- CrSi2 in I4/mmm, (001) surface, no spin: r²SCAN electron work function 4.5 eV; vs experimental value: CrSi2 (C40, P6222): work function = 3.9 eV
- Ti2Cu2O in P-3m1, (11-22) facet: r²SCAN electron work function 3.3 eV
- TaNb in P42/mmc, (211) facet: r²SCAN electron work function 4.0 eV
- Zr5In12Sn3 in I4/m, (132) facet: LDA electron work function 4.2 eV